- substrate-free HfO₂ film 6 cation layers thick, cut parallel to the (1̄11) plane of the monoclinic P21/c crystal, bare, doped with 2 Lu for Hf and 1 O vacancy per 44 Å² cell, dopants in the outermost cation layer: r2SCAN on r2SCAN+rVV10 geometries (remark: the same calculation in r2SCAN+rVV10 missed its lab check) segregation energy from the film's middle (negative if favorable) -0.918 eV per Lu